Calculations on C16H22ORu (P-1) with r²SCAN+rVV10 yield an electron effective mass of 2.70 electron masses. With r2SCAN, we obtain for Ag2Sc2GeO6 (C2/m) a distance to the next valence band of 1.15 eV. With r2SCAN, we obtain for Y2V2Co15 (R-3m) (remark: metallic, and in good metals electrons carry most of the heat) a bulk over shear modulus of 2.31, a longitudinal sound speed of 5.69 km/s, a transverse sound speed of 2.98 km/s, a mean sound speed of 3.33 km/s, a Debye temperature of 425 K and a minimum lattice thermal conductivity of 1.2 W/(m K). Calculations on Sc4CuAu2Zn (R-3m) with r2SCAN yield an electrons per atom (filled shells, Sc 3d) of 2.0, a band centre from the Fermi level (filled shells, Sc 3d) of -2.13 eV, an electrons per atom (filled shells, Cu 3d) of 9.7, a band centre from the Fermi level (filled shells, Cu 3d) of -3.18 eV, an electrons per atom (filled shells, Au 5d) of 9.5 and a band centre from the Fermi level (filled shells, Au 5d) of -5.37 eV.